compound, symmetry, case, theory, remark, ΔEf [eV]
Pt12AuSb3, P4/mmm, "neutral Pt vacancy (site 1 of 5), 32-atom cell, from the pure elements", GGA-PBEsol, -, 1.03
AlRu4Ti5, "P4/mmm, no. 123", "neutral Ti-on-Al antisite defect, pure-element reservoirs, 40-atom supercell", r²SCAN, doubtful, 0.11
VTi2Si3, "Amm2, no. 38", "neutral missing Si atom (site 2 of 3), pure-element reservoirs, 36-atom supercell", r2SCAN+D3(BJ)-ATM, -, 2.14
Cd4SSeTe2, "P-4m2, no. 115", "neutral H interstitial, pure-element reservoirs, 32-atom supercell", GGA-PBEsol, -, 1.31
Ti2WHfO8, "C2, no. 5", "neutral Hf-on-Ti antisite defect, pure-element reservoirs, 36-atom supercell", HSE, doubtful: it includes the strain energy of another functional's geometry, -1.15
SnIn2CaTe4, "P2/m, no. 10", "neutral native Ca interstitial, pure-element reservoirs, 32-atom supercell", PET-MAD-S 1.6 (machine-learned potential), -, -1.48
Pt2Pd9Ag, P4/mmm, "neutral Ag-on-Pd antisite (site 4 of 4), 24-atom cell, from the pure elements", r2SCAN+rVV10, -, -0.07
KCsS, "P4/nmm, no. 129", "neutral O interstitial, pure-element reservoirs, 24-atom supercell", MACE-MPA-0 (machine-learned potential), -, -1.58
Ga2In3P4As, "Cm, no. 8", "neutral Cu interstitial, pure-element reservoirs, 30-atom supercell", r²SCAN, doubtful, 1.88
Zn3Y2Ge, "Fmmm, no. 69", "neutral missing Y atom (next to 4 Ge and 8 Zn), pure-element reservoirs, 36-atom supercell", GGA-PBEsol, -, 3.25
Al4PtCo2Ru, "R-3m, no. 166", "neutral Ru-on-Pt antisite defect, pure-element reservoirs, 32-atom supercell", GGA-PBEsol, doubtful, 0.23
Mo3WS4Se2Te2, "P3m1, no. 156", "neutral Se-on-S antisite defect (site 1 of 4), pure-element reservoirs, 36-atom supercell", rev-vdW-DF2, -, 0.51
ZrYSb, "I4/mmm, no. 139", "neutral missing Zr atom, pure-element reservoirs, 30-atom supercell", r2SCAN+SOC, doubtful: it includes the strain energy of another functional's geometry, 1.29
La2HfRh4Ge3, P-4m2, "neutral Hf interstitial, 30-atom cell, from the pure elements", r²SCAN, -, 3.26
AlAg2Y3, "P-3m1, no. 164", "neutral Y-on-Al antisite defect, pure-element reservoirs, 36-atom supercell", PET-MAD-S 1.6 (machine-learned potential), -, 2.32
MoHf4C5, "R-3m, no. 166", "neutral missing C atom (site 2 of 3), pure-element reservoirs, 30-atom supercell", PET-OMat-S (machine-learned potential), -, 1.22
IrThSi3, "I4mm, no. 107", "neutral Si-on-Ir antisite defect, pure-element reservoirs, 25-atom supercell", r2SCAN+SOC, -, 4.43
AlGa2InAs4, "I-4, no. 82", "neutral Ga-on-Al antisite defect, pure-element reservoirs, 32-atom supercell", r²SCAN, -, 0.36
Cd2KCsSb2, "P-3m1, no. 164", "neutral missing Sb atom, pure-element reservoirs, 24-atom supercell", GGA-PBEsol, -, 2.12
CsRbTeF6, P3, "neutral F interstitial, 27-atom cell, from the pure elements", LDA, doubtful: it includes the strain energy of another functional's geometry, -1.15
AgCsCl3, "I4/mmm, no. 139", "neutral Ag-on-Cl antisite defect (5-fold site), pure-element reservoirs, 40-atom supercell", r2SCAN+SOC, doubtful: it includes the strain energy of another functional's geometry, 1.27
Pb2MgSSe2, "P3m1, no. 156", "neutral missing Mg atom, pure-element reservoirs, 24-atom supercell", LDA, -, 3.36
Ba2CN2BrI, "Cm, no. 8", "neutral N-on-Br antisite defect, pure-element reservoirs, 28-atom supercell", LDA, doubtful: it includes the strain energy of another functional's geometry, 6.71
RuTi2B2, "P4/mbm, no. 127", "neutral missing Ti atom, pure-element reservoirs, 30-atom supercell", HSE, doubtful: it includes the strain energy of another functional's geometry, 6.02
Al3NiRhIrZr3, "P3, no. 143", "neutral missing Al atom, pure-element reservoirs, 27-atom supercell", r2SCAN+SOC, doubtful: it includes the strain energy of another functional's geometry, 2.91
PtPd3Te8, C2/m, "neutral Pt-on-Pd antisite (site 1 of 2), 36-atom cell, from the pure elements", GGA-PBEsol, -, -0.12
Y6In2NO, Fm-3m, "neutral In vacancy, 40-atom cell, from the pure elements", MACE-MPA-0 (machine-learned potential), -, 3.34
CoScH3, "Cmcm, no. 63", "neutral missing H atom (4-fold site), pure-element reservoirs, 40-atom supercell", MACE-MPA-0 (machine-learned potential), -, 0.78
Zn2Co2Cr, "I4/mmm, no. 139", "neutral missing Cr atom, pure-element reservoirs, 25-atom supercell", GGA-PBEsol, -, 2.67
In8RhSc2, "P4/mmm, no. 123", "neutral missing In atom (site 2 of 3), pure-element reservoirs, 33-atom supercell", r2SCAN+rVV10, -, 0.97
Zn6Cu5, "Immm, no. 71", "neutral missing Zn atom (11-fold site), in the copper-rich limit, using a cell of 33 atoms", HSE, doubtful: it includes the strain energy of another functional's geometry, 0.81
AgS2, "Pa-3, no. 205", "neutral missing S atom, in the sulfur-rich limit, using a cell of 24 atoms", r2SCAN+D4, -, 1.40